{"formula": "Mg2HfTiO6", "sg": "R3", "xc": "WC", "remark": "doubtful: it includes the strain energy of another functional's geometry", "energy of mixing from MgTiO3 and MgHfO3 in the R-3 structure [meV/atom]": 4.555}